Simulation summary

| compound | space group | functional | result |
|---|---|---|---|
| trigonal Ba₂SrAs₂ | P3̄m1 | r²SCAN+rVV10 | hole mass (in the ab plane) 2.3 m_e; hole mass (along c) 0.22 m_e |
| C6H2KN3O7 | P21/m | r²SCAN | r2SCAN gap without the coupling 1.97 eV |
| triclinic Li₆Fe₂O₇ | P1̄ | r²SCAN+U | calculated band gap 1.43 eV |
| C20H22F4I2N4O2 | P-1 | r²SCAN+rVV10 | electrons per atom (filled shells, N 2p) 3.7; band centre from the valence band top (filled shells, N 2p) -4.51 eV; electrons per atom (filled shells, I 5p) 4.9; band centre from the valence band top (filled shells, I 5p) -0.63 eV; electrons per atom (filled shells, F 2p) 5.2; band centre from the valence band top (filled shells, F 2p) -5.59 eV |